- HCN(ads) → CH(ads) + N(ads) on Si-terminated tetragonal MoSi2(112): optB88-vdW//rev-vdW-DF2 (remark: the same calculation in rev-vdW-DF2 missed its lab check; the surface itself rearranges) Ea from the adsorbed reactant 1.02 eV, saddle-point energy with respect to the gaseous reactant -0.58 eV
- dissociation of adsorbed CH3CHC into adsorbed CH2CHC and H on Rh(211): rev-vdW-DF2 (remark: this method missed its lab check) Ea from the adsorbed reactant 0.21 eV